formula  space group  case  theory  remark  result
(101)-oriented tetragonal NbPd surface  P4/mmm  11.5 Å film  SCAN+rVV10  -  near-Fermi-level density of states (DOS, window half-width ≈ 0.2 eV) 0.962 states/eV per atom
(10$\bar{1}$1)-oriented rhombohedral AgCu$_{8}$ surface  R$\bar{3}$  3.8 Å film  r²SCAN  -  mean nearest-neighbour (NN) spacing 2.444 Å; slab thickness between the outermost nuclei 3.053 Å; shortest interatomic distance 2.401 Å
(010)-oriented orthorhombic La$_{2}$NiGaSi$_{2}$ surface  Imm2  6.3 Å film  r²SCAN  doubtful: it includes the strain energy of another functional's geometry  E$_{surf}$ 1.43 J m-2
cubic YNi$_{4}$In  F$\bar{4}$3m  neutral N interstitial, 24-atom cell  HISS  -  near-Fermi-level density of states (DOS, window half-width ≈ 0.4 eV) 0.425 states/eV per atom
MoAlSb  -  slab model of the (100) surface, about 9 Å thick, with Ga for the outermost Al  LDA  -  near-Fermi-level density of states (DOS, window half-width ≈ 0.2 eV) 0.753 states/eV per atom
(110)-oriented orthorhombic Mo$_{2}$RhNi surface  Pmmm  4.4 Å film  GGA-PBEsol  -  workfunction 4.96 eV
orthorhombic LaBrI$_{2}$  Cmcm  2D slab, 2 layers  HSE06+D3  -  EA 3.42 eV
orthorhombic Cr$_{2}$MoCo$_{5}$  Cmmm  -  r²SCAN  -  cell volume per atom 11.0 A^3/atom